DFT results

Task: estimate the r2SCAN with HSE06 band edges result for gadolinium incorporated on the aluminum sublattice in ordered Ga₀.₇₅Al₀.₂₅P (space group P4̄3m) (ordered alloy, chemical potentials referenced to the elemental phases) (remark: not converged with the cell's size; the guest's 4f shell is frozen; not checked against measurements).
Answer: formation energy with Fermi level in mid gap 0.48 eV and most stable charge with Fermi level in mid gap 0.00 e

Q: What does rev-vdW-DF2 with HSE06 band edges give for arsenic incorporated on the lead sublattice in galena (lead(II) sulfide) (chemical potentials referenced to the elemental phases) (remark: not checked against measurements)?
A: The formation energy with Fermi level in mid gap is 1.50 eV and the most stable charge with Fermi level in mid gap is 1 e.

Q: What does r2SCAN with HSE06 band edges give for interstitial argon in tetragonal BTO (space group P4mm) (chemical potentials referenced to the elemental phases) (remark: the perfect host is probably unstable at 0 K; a lower state may be missing; the guest may have taken a host atom's site; not checked against measurements)?
A: The formation energy with Fermi level in mid gap is 6.66 eV and the most stable charge with Fermi level in mid gap is 2 e.

Task: estimate the r2SCAN with HSE06 band edges result for nickel incorporated on the gallium sublattice in luzonite Ga₀.₇₅Al₀.₂₅As (space group P4̄3m) (ordered alloy, chemical potentials referenced to the elemental phases) (remark: not checked against measurements).
Answer: formation energy with Fermi level in mid gap 1.52 eV and most stable charge with Fermi level in mid gap -1 e

Q: What does rev-vdW-DF2 with HSE06 band edges give for Ca on Al's site in Al4Sb3As (space group P-43m) (an ordered alloy, with the pure elements as reservoirs) (remark: not checked against measurements)?
A: The formation energy with Fermi level in mid gap is 0.21 eV and the most stable charge with Fermi level in mid gap is -1 e.

Q: What does rev-vdW-DF2 with HSE06 band edges give for arsenic incorporated on the magnesium sublattice in ordered Mg₀.₅Zn₀.₅O (space group Pmc2₁) (ordered alloy, chemical potentials referenced to the elemental phases) (remark: not checked against measurements)?
A: The formation energy with Fermi level in mid gap is 4.04 eV and the most stable charge with Fermi level in mid gap is 1 e.

Q: What does rev-vdW-DF2 with HSE06 band edges give for bismuth incorporated on the antimony sublattice in stibnite antimony sulfide (Wyckoff position 4c, 6-fold coordinated by S, mean distance 2.84 Å, elemental reservoirs) (remark: a lower state may be missing; not checked against measurements)?
A: The formation energy with Fermi level in mid gap is -0.27 eV and the most stable charge with Fermi level in mid gap is 0.00 e.

Task: estimate the r2SCAN with HSE06 band edges result for gold incorporated on the aluminum sublattice in ordered AlSb₀.₁₂₅As₀.₈₇₅ (space group F4̄3m) (ordered alloy, 16e Wyckoff site, As3Sb1 coordination, average bond length 2.49 Å, chemical potentials of the pure elements) (remark: not checked against measurements).
Answer: formation energy with Fermi level in mid gap 2.42 eV and most stable charge with Fermi level in mid gap -1 e

Q: What does rev-vdW-DF2 with HSE06 band edges give for iron incorporated on the aluminum sublattice in ordered In₀.₂₅Al₀.₇₅As (space group P4̄3m) (ordered alloy, chemical potentials referenced to the elemental phases) (remark: not checked against measurements)?
A: The formation energy with Fermi level in mid gap is 2.23 eV and the most stable charge with Fermi level in mid gap is -1 e.

Q: What does rev-vdW-DF2 with HSE06 band edges give for interstitial As in GaAlSb2 (space group P-4m2) (an ordered alloy, with the pure elements as reservoirs) (remark: a lower state may be missing; not checked against measurements)?
A: The formation energy with Fermi level in mid gap is 2.26 eV and the most stable charge with Fermi level in mid gap is -1 e.

Q: What does rev-vdW-DF2 with HSE06 band edges give for Pd on Al's site in GaAl3P4 (space group P-43m) (an ordered alloy, with the pure elements as reservoirs) (remark: not checked against measurements)?
A: The formation energy with Fermi level in mid gap is 2.76 eV and the most stable charge with Fermi level in mid gap is -1 e.

Task: estimate the rev-vdW-DF2 with HSE06 band edges result for Zn on In's site in InAl3P4 (space group P-43m) (an ordered alloy, with the pure elements as reservoirs) (remark: not checked against measurements).
Answer: formation energy with Fermi level in mid gap 0.03 eV and most stable charge with Fermi level in mid gap -1 e

Q: What does r2SCAN with HSE06 band edges give for Nb on Zn's site in Zn4SeS3 (space group P-43m) (an ordered alloy, with the pure elements as reservoirs) (remark: not checked against measurements)?
A: The formation energy with Fermi level in mid gap is 1.41 eV and the most stable charge with Fermi level in mid gap is 1 e.

Q: What does r2SCAN with HSE06 band edges give for zinc incorporated on the zirconium sublattice in ordered Hf₀.₅Zr₀.₅O₂ (space group P2₁) (ordered alloy, chemical potentials referenced to the elemental phases) (remark: not checked against measurements)?
A: The formation energy with Fermi level in mid gap is 7.12 eV and the most stable charge with Fermi level in mid gap is -2 e.